First-principles data

r2SCAN meta-GGA gives tetragonal AsCeOZn (P4/nmm, #129) an orbital-resolved DOS at E_F for Ce 5d (eV⁻¹ per Ce atom) of 0.008, an orbital-resolved DOS at E_F for Ce 4f (eV⁻¹ per Ce atom) of 0.23, an orbital-resolved DOS at E_F for Zn 3d (eV⁻¹ per Zn atom) of 0.00, an orbital-resolved DOS at E_F for As 4s (eV⁻¹ per As atom) of 0.001, an orbital-resolved DOS at E_F for As 4p (eV⁻¹ per As atom) of 0.007 and an orbital-resolved DOS at E_F for O 2p (eV⁻¹ per O atom) of 0.006.

r2SCAN meta-GGA gives cubic LaMn₄P₁₂ (Im3̄, #204) an absorption cross section per unit volume of a small sphere in water from 400 to 700 nm of 6.4 μm²/μm³ and an absorption cross section per unit volume of a small sphere in water from 700 to 1350 nm of 4.2 μm²/μm³.

r2SCAN+U+rVV10 gives tetragonal I₄Li₂Mn (I4̄2m, #121) a V_zz(Li) of 0.049 ×10²¹ V/m², an EFG asymmetry (Li) of 0.51, a size of the Li NMR quadrupolar coupling C_Q of 0.048 MHz, a highest-frequency Li NQR line of 0.025 MHz, a V_zz(Mn) of 1.91 ×10²¹ V/m² and an EFG asymmetry (Mn) of 0.00.

r2SCAN meta-GGA gives Pd7SnSb2As2 (I4/mmm) a mean Bader basin volume V_Bader of Pd of 17.9 Å³, a mean Bader basin volume V_Bader of Sn of 15.6 Å³, a mean Bader basin volume V_Bader of Sb of 24.8 Å³ and a mean Bader basin volume V_Bader of As of 20.8 Å³.

r2SCAN meta-GGA gives Ta3Pt4 (I4/mmm) an absorption cross section per unit volume of a small sphere in water from 400 to 700 nm of 7.9 μm²/μm³ and an absorption cross section per unit volume of a small sphere in water from 700 to 1350 nm of 4.9 μm²/μm³.

r2SCAN meta-GGA predicts that monoclinic Ag₃SbSe₆Y₂ (C2/m, #12) has an incompressibility of 62 GPa.

r2SCAN+U shifted to the HSE06 gap predicts that Rb2LiUBr6 (Fm-3m) has a static index of refraction (electronic only) of 1.79, a high-frequency dielectric constant ε_∞ of 3.19, a refractive index n (λ = 589 nm) of 1.84, an Abbe number of 13, an energy at which direct absorption first reaches 1 per micrometre of 2.91 eV and a theoretical optical absorption onset relative to E_g of 0.09 eV.

r2SCAN meta-GGA gives rhombohedral Ag₃CaSn₃ (R3̄, #148) a colour parameter L* of 84, an a* coordinate in CIELAB color space of 1, a CIELAB b* of 0.00 and a colour coordinate C* (CIELAB) of 1.

r2SCAN+rVV10 predicts that monoclinic BeKSbSe₃ (P2₁/m, #11) has an effective mass m_n* for electrons 2° away from [101] of 0.45 m₀, a m_e*[010] of 0.69 m₀ and a m_e* along [101̄] of 16 m₀.

r2SCAN+rVV10 shifted to the HSE06 gap predicts that rhombohedral Cl₆InLaNa₂ (R3, #146) has an energy at which direct absorption first reaches 1 per micrometre of 4.59 eV, a theoretical optical absorption onset relative to E_g of 0.01 eV, an energy at which direct absorption first reaches 10 per micrometre of 4.72 eV, a linear absorption coefficient (direct transitions, 589 nm) of 0.00 per μm and a limiting efficiency of a 0.5-micrometre-thick solar cell based on the direct absorption spectrum of 0.0 %.

r2SCAN+U+rVV10 predicts that Ag4CuCl7 (Cm) has an orbital-resolved DOS at E_F for Ag 4d (eV⁻¹ per Ag atom) of 0.64, an orbital-resolved DOS at E_F for Cu 3d (eV⁻¹ per Cu atom) of 0.15 and an orbital-resolved DOS at E_F for Cl 3p (eV⁻¹ per Cl atom) of 0.49.

r2SCAN+rVV10 gives C12H36Br8N6O2Pd3 (P-1) a formation energy per atom of -0.38 eV per atom.

r2SCAN+rVV10 gives Sr3PbS4 (Pmmm) a V/N of 27.0 Å³/atom.

r2SCAN meta-GGA gives TlThF5 (P21/c) a stiffness coefficient c11 of 40.4 GPa, a stiffness coefficient c12 of 24.1 GPa, a stiffness coefficient c13 of 42.8 GPa, a stiffness coefficient c22 of 93.3 GPa, a stiffness coefficient c23 of 52.7 GPa and a stiffness coefficient c33 of 119 GPa.

r2SCAN meta-GGA predicts that rhombohedral La₄N₃S (R3̄m, #166) has an absorption cross section per unit volume of a small sphere in water from 400 to 700 nm of 5.3 μm²/μm³ and an absorption cross section per unit volume of a small sphere in water from 700 to 1350 nm of 19 μm²/μm³.

r2SCAN meta-GGA predicts that tetragonal CaGe₂Pd₅Sr (P4/mmm, #123) has a resistivity × MFP, worst axis of 17.3 ×10⁻¹⁶ Ω m².

r2SCAN+rVV10 predicts that Sr4Sn2Se9 (Pbam) has a mean Bader charge on strontium atoms of 1.52 e, a mean Bader charge on tin atoms of 1.30 e and a mean Bader charge on selenium atoms of -0.96 e.

r2SCAN+rVV10 predicts that monoclinic BBr₃Na (P2₁/c, #14) has an energy above the ground-state hull of 44 meV/atom, a cohesive energy (E_coh) of 3.37 eV per atom and a D_calc of 3.75 g/cm³.

r2SCAN+rVV10 gives tetragonal CdI₆Tl₄ (P4/mnc, #128) a modulus of rigidity of 10.4 GPa, a Young's modulus of elasticity of 26.4 GPa, a Poisson ratio (ν) of 0.27, a D_calc of 6.99 g/cm³, a bulk modulus of elasticity of 19.2 GPa and a universal anisotropy of 0.36.

r2SCAN shifted to the HSE06 gap gives Li3Y2NpSe6 (C2/m) a theoretical optical absorption onset relative to E_g of 0.45 eV, an energy at which direct absorption first reaches 10 per micrometre of 2.69 eV, a linear absorption coefficient (direct transitions, 589 nm) of 0.22 per μm and a limiting efficiency of a 0.5-micrometre-thick solar cell based on the direct absorption spectrum of 14.7 %.

r2SCAN+rVV10 gives triclinic C₂₄H₂₄MnN₆O₄ (P1̄, #2) a stiffness coefficient c45 of -2.3 GPa, a stiffness coefficient c46 of -1.8 GPa and a stiffness coefficient c56 of -1.7 GPa.

r2SCAN meta-GGA predicts that rhombohedral Rh₄Sc₃Sn (R3̄m, #166) has an optical reflectivity R at 450 nm of 35 %, an optical reflectivity R at 550 nm of 40 %, an optical reflectivity R at 633 nm of 45 % and an optical reflectivity R at 650 nm of 46 %.

r2SCAN meta-GGA gives LaY5Al3 (P-62m) a formation energy per atom of -0.31 eV per atom.

r2SCAN meta-GGA predicts that cubic NaRb₇Si₈ (Pa3̄, #205) has a pressure derivative of the band gap of 139 meV/GPa, a theoretical bandgap volume deformation potential α_V of -2.22 eV, a theoretical direct-gap volume deformation potential a_V of -2.38 eV and a bulk modulus of elasticity of 16.0 GPa.